Computed values

Formula; Symmetry; Case; Theory; Remark; Result
Pb2CdSnTe4; Imma, orthorhombic; Imma configuration, 46% heteroatomic pairs; DFT (LDA); doubtful: it includes the strain energy of another functional's geometry; E_f -0.30 eV/atom
URe2; Fd-3m, cubic; -; DFT-PBEsol; -; net magnetization 0.22 μ_B/atom
SnPt3Se8; C2/m, monoclinic; -; rev-vdW-DF2; doubtful: it relaxed to a cell whose proportions differ from the given one's by over 8%; DOS near E_F (about ±0.4 eV) 0.234 states/eV per atom
YBO3; R-3c, rhombohedral; -; rSCAN; -; "photon energy at which the absorption coefficient reaches 10 μm⁻¹ 6.805 eV; R(589 nm) 8.245 %; n at 589 nm 1.806; extinction coefficient k at 589 nm 0.000; n at 193 nm 2.281; extinction coefficient k at 193 nm 0.054"
CuPtI6; C2/m, monoclinic; -; SG4; doubtful: the average over energy may be far from the value at the Fermi level itself, and can even change the other way; DOS near E_F (about ±0.2 eV) 0.667 states/eV per atom
Hf5Ga2C3; R-3m; +0.8% biaxial strain in the (10-10) plane; DFT-r2SCAN; -; "DOS near E_F (about ±0.2 eV) 0.245 states/eV per atom; strain energy per atom 2.139 meV atom⁻¹; half-trace of the in-plane stress tensor (compression negative) 2.793 GPa"
In5Ga3As5Sb3; R3m, rhombohedral; under biaxial strain of +2.4% in the (0001) plane; DFT-PBEsol; -; "strain energy per atom 9.935 meV atom⁻¹; half-trace of the in-plane stress tensor (compression negative) 2.283 GPa"
ScZrBi; I4/mmm, tetragonal; -; DFT (LDA); -; DOS near E_F (about ±0.2 eV) 1.099 states/eV per atom
YAlCl6; C2; -; rev-vdW-DF2; -; E_f -2.07 eV/atom
Mn2RuC6As6; P-31m, trigonal; -; mTASK; not the ground state; theoretical direct band gap 1.018 eV
Rb3K2CuAsP; R-3m, rhombohedral; R-3m configuration, 0% heteroatomic pairs; DFT-PBEsol; -; total-energy difference E − E(ordered R3m) 0.838 meV atom⁻¹
CuAgAsO3; Pc, monoclinic; -; DFT-PBEsol; -; E_f -0.69 eV/atom